First-principles data

Q: What does PET-OMAD-S (machine-learned potential) give for Zn4S2SeTe (space group Fmm2)?
A: The volume is 22.0 Å³/atom.

Task: estimate the SevenNet-0+D3(BJ) (machine-learned potential) result for RbPbCl3 (space group R-3) (-0.8% biaxial strain in the (11-20) plane).
Answer: energy relative to the unstrained cell 0.128 meV/atom and mean in-plane stress, positive in tension -0.083 GPa

Q: What does MACE-MPA-0 (machine-learned potential) give for Ta₄VFe₃ (space group I4/mmm)?
A: The lowest optical phonon at the zone centre (negative if imaginary) is 57.79 cm⁻¹.

Task: estimate the PBEsol result for Ta3Pt4Cu (space group Pmmm).
Answer: calculated band gap 0.00 eV